formula & system & theory & remark & bond dissociation enthalpy at 298 K [kJ mol⁻¹] \\
\hline
gas-phase reaction Cu(acac)2 → Cu(acac) + acac & acac: acetylacetonato & ωB97M(2)//PBE0-D3(BJ) & not checked against measurements & 273.1 \\